HSE06 gives Ru on Sc's site in cubic Sc2O3 [Ia-3] (on the 8a site with 6 O neighbours at a mean 2.12 Å, with the pure elements as reservoirs) (remark: a hybrid suits this metal reservoir poorly; not checked against measurements) a defect formation energy of the -3 charge state for EF at the valence band edge of 22.05 eV.
LAK on r2SCAN geometries gives a Zn atom (bonded to 5 O at 1.90 to 2.21 Å) in amorphous In-Zn-O with In:Zn = 2:1 (defect-free, quenched sample 6) (remark: such values missed their lab check; a learned potential made the glass) a ⁶⁷Zn quadrupole coupling constant (C_Q) of 13.7 MHz.
r2SCAN predicts that a Zn atom (neighbours O at 1.91, 1.95 and 2.01 Å; nearest metal Zn at 2.84 Å; 1.88 Å from the defect) at an O vacancy with one H 2.8 Å away (charge 0; as H on metal; the missing O was bonded to 1 Ga and 3 Zn; the metals nearest to the vacant site are Zn at 1.9 Å, In at 2.2 Å, Zn at 2.6 Å, Zn at 2.7 Å and Zn at 3.1 Å) in amorphous InGaZnO4 generated with a cooling rate of 3 K/ps (remark: not checked against measurements; a learned potential made the glass; it may ionize in a larger cell; the isotropic part lacks core polarization; this form is never the stable one in HSE06) has an isotropic ⁶⁷Zn hyperfine coupling constant of 242 MHz, a principal ⁶⁷Zn HFCC (smallest in magnitude) of 235 MHz, a ⁶⁷Zn hyperfine tensor eigenvalue of second-largest magnitude of 236 MHz and a principal ⁶⁷Zn hyperfine coupling constant of largest magnitude of 256 MHz.
rev-vdW-DF2//r2SCAN+rVV10 gives the reaction ZrBr3* + F* → ZrFBr3(g) at the added Zr atom (originally bonded to 6 F) on β-ZrF4(100) with one extra ZrF4 unit (1.54 nm² cell) (remark: not checked against measurements; a state may be metastable) a desorption energy of the etching product of 1.16 eV.
r2SCAN+rVV10 predicts that Gd-doped tetragonal (P42/nmc) HfO2 with Gd on 6.25% of cation sites and compensating vacancies on 1.56% of O sites (clamped to the polar phase's (001) plane at +3% biaxial strain, in its own lowest orientation, one quasi-random Hf30Gd2O63 cell) (remark: the tetragonal cell is distorted, and is tetragonal only on average) has a mean bond distance of Gd to its bonded neighbours of 2.369 Å.
r2SCAN predicts that O_P in zinc-blende indium phosphide [F-43m] (charge +1, Td symmetry, atom: the defect's O, with 4 In as neighbours) has an on-site force constant along the stiffest axis (all other atoms fixed) of 4.32 eV/Å², a middle eigenvalue of the on-site force-constant matrix with all other atoms held fixed of 4.30 eV/Å² and a lowest eigenvalue of the single-atom Hessian (all other atoms frozen) of 4.28 eV/Å².
rev-vdW-DF2 gives Ni(EtCp)2 adsorbed on Ni/Si-terminated NiSi(111) precovered with 5.2 Cl per nm² (1.54 nm² cell) (remark: this method missed its lab check on clean surfaces; the layer rearranges into a higher form than its reference, and a lower one may exist; the search may have missed a lower arrangement of the layer) an E_ads (negative if bound) of -1.42 eV and a change in E_ads with respect to the pristine surface (positive = less strongly bound) of 0.73 eV.
DD-PBE0 on HSE06 geometries predicts that W_Ga in zinc-blende gallium phosphide [F-43m] (charge +1, spin 1, about Td symmetry, nucleus: W with 4 P at 2.36 Å, part of the defect and with the most spin) has a net unpaired spin inside the atomic Voronoi polyhedron of 1.393 electrons.
LAK on r2SCAN geometries gives a Ga atom (bonded to 4 O; 2.89 Å from the defect) at interstitial H (charge -1; as H on metal; nearest metals Ga at 1.6 Å, Ga at 2.0 Å, Ga at 2.7 Å, Ga at 2.9 Å and Ga at 2.9 Å) in amorphous-phase Ga2O3 (remark: such values missed their lab check; a learned potential made the glass; usually not the lowest form at this charge) a ⁷¹Ga quadrupole coupling constant (C_Q) of -17.1 MHz.
ωB97X-D3(BJ) gives the gas-phase protolysis TiCp(OH)2Cl + H2O → TiCp(OH)3 + HCl a length of the newly formed Ti–O bond in the first product of 1.81 Å, a Ti-O Mayer BO (bond formed, product 1) of 1.09, a Hirshfeld atomic charge of titanium in product 1 of 0.53 e, a length of the new hydrogen–chlorine bond in the second reaction product of 1.28 Å and a MBO(H–Cl) for the new bond in the second product of 0.99.
HSE06 predicts that Co_Hf in zircon-type hafnium silicate (charge 0, spin 5/2, about Cs symmetry, nucleus: Co with 6 O at 1.98 to 2.12 Å, part of the defect and with the most spin) (remark: not checked against measurements) has a cobalt-59 electric quadrupole coupling constant eQV_zz/h of 194 MHz and an EFG asymmetry parameter η of 0.61.
PBEsol gives the band of the wag of NH2 bonded to Hf and Si (mixed with the skeletal bend at Si bonded to four N; the lower in wavenumber of 2 such; one mode per cell) at the reacting site before the step N-H* + N-Hf(NH2)3* → (N)2Hf(NH2)2* + NH3 (earlier: HfCl4 binds at N-H and loses Cl as HCl, then NH3 replaces the grafted group's Cl with NH2, releasing HCl (three times)) on NH2/NH-terminated β-Si3N4(0001) (6.0 NH2 nm⁻², 6.0 NH nm⁻²) (1.5 nm² cell) (remark: such values missed their lab check in r2SCAN+rVV10; less sure, as it couples to atoms that were held) a harmonic vibrational frequency of 757 cm^-1.
RPBE-D3//r2SCAN+rVV10 predicts that MoOCl4 on clean monoclinic HfO2(-111) (coverage 0.76 per nm², intact) (remark: not checked against measurements) has an adsorption energy E_ads (negative = exothermic) of -2.65 eV.
HISS gives Hf substituting for Si near the interface between HfO2 and Si(001) (1.3 Å into the Si from interface 2, the lower (001) face of Si against HfO2, at a site bonded to 4 Si) (remark: one site in one model; a metastable level in HSE06; includes a wider rearrangement of the stack; its depth differs with its charge) a (+1/0) charge transition level above the Si VBM of 0.19 eV.
PBEsol ΔSCF on r2SCAN+rVV10 geometries predicts that a C atom (in C12H29HfN3; bonded to 2 H, N and C; one of 5 alike) of the adsorbed product of the step O-Hf(NEt2)3* + H → O-Hf(NEt2)2(NEtCHMe)* + H2 (earlier: Hf(NEt2)4 binds at O-H and loses NEt2 as HNEt2) on α-cristobalite SiO2(101) with 4.9 Q³ silanols/nm² (coverage 0.61 per nm²) (remark: not checked against measurements; the product may have lower forms) has a core-level C 1s binding-energy shift (relative to C bonded to 2 H, N and C in gaseous Hf(NEt2)4, a mean over 8 such atoms) of 0.06 eV.
r2SCAN gives C_i in cubic RuAl (ruthenium aluminide) [Pm-3m] (CsCl type structure, 108-site supercell) (remark: not checked against measurements) an energetic preference over off-centered C on a vacant Al site at the Ru-rich limit of 1.33 eV and a site preference energy relative to C off-centre on a vacant Ru site, in the Ru-rich limit of 1.78 eV.